Q: What does rev-vdW-DF2 give for the dissociation of adsorbed Al(CH3CH(CH2)CH3)(CH2CHCH2) into adsorbed Al(CH2CHCH2) and adsorbed CH3CH(CH2)CH3 on Al/Co-terminated CoAl(110)?
A: The Al-C distance in the transition state (breaking bond) is 2.59 Å, the magnitude of the transition state's imaginary frequency (rigid slab) is 97 cm-1, the net Bader charge on the adsorbate in the transition state is -0.20 e and the zero-point correction to the forward barrier is -0.12 eV.

Q: What does r2SCAN+rVV10 give for an N atom (in C8H24N4Ta; bonded to 2 C and Ta, and to Ru of the surface; N-C 1.46 to 1.47 Å, N-Ta 2.08 Å, N-surface Ru 2.25 Å) of reacted Ta(NMe2)5 (split into C8H24N4Ta (on Ru) and C2H6N (on Ru)) on Ru(0001) (clean surface) (adsorbate coverage of 0.99 per nm²) (remark: other products may be lower)?
A: The height above the adsorbate-free surface's top heavy atom is 2.4 Å.

Q: What does ωB97M-V//PBE0-D3(BJ) give for the gas-phase reaction Pt(CH2CHCH2)2 → Pt + CH2CHCH2CH2CHCH2 (remark: not checked against measurements; unsure, as CCSD(T) disagrees; spin-orbit coupling is treated only roughly; a ground state's spin is unsure)?
A: The reaction enthalpy at 298 K is 340.7 kJ/mol.

Task: estimate the LAK on r2SCAN geometries result for an H atom (of a hydroxyl; nearest O at 0.981 and 1.89 Å; its O has Ga at 1.90 Å (which has 4 O), Zn at 2.04 Å (4 O)) at interstitial H (charge +1; as a hydroxyl; nearest metals Ga at 2.4 Å, Zn at 2.6 Å, In at 2.6 Å, Ga at 3.1 Å and Ga at 3.5 Å) in amorphous 1:1:4 indium-gallium-zinc oxide (remark: such values missed their lab check, which had only other elements; a learned potential made the glass).
Answer: quadrupole coupling C_Q of ²H 0.245 MHz and field-gradient asymmetry η 0.04

Task: estimate the rev-vdW-DF2 result for breakdown of CNH2 already adsorbed on molybdenum (321) into NH2* and adsorbed C (remark: not checked against measurements).
Answer: reaction energy (each species adsorbed separately) -1.08 eV

Q: What does r2SCAN give for an O atom (bonded to 1 Ga and 3 Zn at 1.92 to 2.04 Å) in Ga-Zn-O in the amorphous phase (Ga:Zn at. ratio 1:2) (melt-quench model no. 2, without defects) (remark: such values missed their lab check; a learned potential made the glass)?
A: The quadrupole coupling C_Q of ¹⁷O is 2.08 MHz and the field-gradient asymmetry η is 0.19.

Q: What does r2SCAN+rVV10 give for the reaction IrCl2(CO)2* + CO(g) → IrCl2(CO)3* at the added Ir atom (originally bonded to 3 Ir) on Ir(111) with an adatom (1.59 nm² cell) (remark: not checked against measurements; a state may be metastable)?
A: The reaction energy of the ligand's uptake is -1.44 eV.

Task: estimate the scalar-relativistic r2SCAN result for the isolated neutral Li–Cr diatomic system (lowest electronic state found, relative to the separated-atom limit) (remark: not checked against measurements).
Answer: interaction energy (2.2 Å apart) -0.417 eV